Simulation summary

| Compound | Symmetry | Case | Method | Remark | Result |
|---|---|---|---|---|---|
| Ta$_3$Zr$_2$CN$_4$ | P3m1 | - | DFT-PBEsol | - | E$_f$ -1.2 eV per atom |
| ordered KSnAs$_{0.5}$Sb$_{0.25}$P$_{0.25}$ | Cm | in the K$_4$Pb$_4$As$_2$SbP lattice | DFT (r2SCAN) | - | hole effective mass m$_h$* harmonically averaged over directions 0.397 m_0 |
| Ba3SrFe2O9 | P-3m1 | - | WC | - | maximum spin magnetic moment on a single atom 2.294 Bohr magnetons |
| ordered Cd$_{0.2}$Zn$_{0.8}$O | I4/mmm | - | DFT-PBEsol | - | lowest zone-centre optic mode frequency (negative when imaginary) 71.35 cm^-1 |
| Zr4AuCu | I422 | - | DFT (r2SCAN) | - | density 8.588 g/cm3; mean nearest-neighbour distance 2.792 Å; unit cell dimension a 6.809 Å; length of lattice vector c 5.217 Å; average distance from the Au site to its 10 nearest neighbors 2.829 Å |
| Zr$_2$Mo$_3$Ni | R$\bar{3}$m | - | r2SCAN+rVV10 | - | E$_f$ -0.1 eV per atom |
| Hf$_2$Mn$_3$Fe | R$\bar{3}$m | - | DFT (r2SCAN) | - | mean density of states in a window of roughly ±0.2 eV centred on E$_F$ 0.678 states/eV per atom; spin polarization ratio near the Fermi energy 36.21 %; maximum spin magnetic moment on a single atom 2.034 Bohr magnetons |
| FeNi5 | P4/mmm | - | DFT-PBEsol | - | total magnetic moment per atom 0.9 μ_B/atom |
| ZrAuF$_6$ | Fm$\bar{3}$m | - | PET-MAD-S 1.6 (machine-learned potential) | without LO-TO splitting | maximum zone-center phonon frequency (no LO-TO splitting) 631 cm^-1 |
| VCo2 | Immm | on the lattice of VPt2 | DFT-PBEsol | doubtful | ν$_H$ 0.167; polycrystalline longitudinal sound velocity 3.828 km s⁻¹; polycrystalline shear wave velocity 2.421 km s⁻¹; Debye temperature from elastic constants 327.7 K |
| LiScTaCoCu$_2$Al$_3$ | Pm | ε$_{biax}$ = +1.6% in the (001) plane, all other strains zero | r2SCAN+SOC | - | mean density of states in a window of roughly ±0.2 eV centred on E$_F$ 0.665 states/eV per atom |
| NbMo$_2$Se$_4$Te$_2$ | P$\bar{6}$m2 | uniaxial [11$\bar{2}$0] strain of -0.8% | rev-vdW-DF2 | - | total magnetic moment per atom 0.1 μ_B/atom |